Simulation summary

When rhombohedral Cs4SnCl6 [R-3c, rhombohedral] is calculated with r2SCAN+rVV10, the calculated energy band gap is 3.81 eV.
We ran DFT-HSE06 on monoclinic Cs2SnTeS2 [C2/m, monoclinic] and found that its calculated energy band gap is 2.52 eV.
We ran DFT-HSE06 on tetragonal In2SeS2 [I41md, tetragonal] and found that its calculated energy band gap is 2.70 eV.
We ran DFT-HSE06 on hematophanite-type Pb4Fe3O8Br and found that its calculated energy band gap is 2.72 eV.